When Sc2O2(SeO3) (P2_1/c) is calculated with DFT-r2SCAN, the wavenumber of the most intense infrared band is 474 1/cm, the integrated intensity of the strongest infrared absorption band is 1269 km/mol, the total IR intensity is 7521 km/mol and the largest ωLO among the polar modes is 910 1/cm. When Ba2Ta6O15(TeO3)2 (C2/m) is calculated with DFT-r2SCAN, the wavenumber of the most intense infrared band is 608 1/cm, the integrated intensity of the strongest infrared absorption band is 7904 km/mol, the total IR intensity is 49933 km/mol and the largest ωLO among the polar modes is 989 1/cm.